Crystal, Symmetry, System, Theory, Harmonic average of the effective mass of holes over crystal directions [m_0]
Tl2NbO3F, I4mm, "ε = -1.5% along [100], all other strain components zero", SCAN+rVV10, 1.666